Computed values

Compound, Space group, System, Method, Remark, Result
LuTaO4, P-4m2, at 3 GPa, PET-OMat-S (machine-learned potential), without LO-TO splitting, ω_max(Γ) 671 cm^-1
Sc4In3N7, R-3m, R-3m order with 43% unlike pairs, r²SCAN, doubtful: it includes the strain energy of another functional's geometry, ΔE relative to the R3m configuration 8.964 meV per atom
ScInN2, P3m1, -, PBEsol, -, average volume per atom 14.8 Å3/atom
TiZrSi2, "Pmn21, No. 31", -1% uniaxial strain along [001], PBEsol, -, density of states within about 0.2 eV of the Fermi energy 0.285 states/eV per atom; energy difference ΔE with respect to the unstrained lattice 1.563 meV per atom; σ_uniaxial (tensile > 0) -2.857 GPa
BiPb2ScO6, "Fm-3m, No. 225", on the lattice of ScPb2TaO6, PBE, -, "mean nearest-neighbor separation 2.213 Å; ⟨dNN⟩ (Bi site, 6-fold coordination) 2.058 Å"
Ga2TeSe, P-6m2, at 2 GPa, PBE+D3(BJ), -, average volume per atom 25.5 Å3/atom
Be, "P63/mmc, No. 194", +0.8% biaxial strain in the (0001) plane, optB86b-vdW, -, lowest optical phonon frequency at Γ (imaginary shown as negative) 460.8 cm^-1
In2Ga2AsBi3, "R3m, No. 160", -, MACE-MPA-0+D3(BJ) (machine-learned potential), -, average volume per atom 32.3 Å3/atom
GaInSc2O6, "P-6m2, No. 187", -, BLYP, -, computed direct band gap 2.652 eV
Ga2InN3, "Cmc21, No. 36", -, GFN1-xTB (tight binding), -, average volume per atom 14.2 Å3/atom
Li2SbNbO6, "R-3, No. 148", "+1.5% uniaxial strain along [0001], other dimensions held", LDA, -, computed direct band gap 3.205 eV
Al3Rh, "Pm-3m, No. 221", -1% uniaxial strain along [111], PBE, -, average volume per atom 14.5 Å3/atom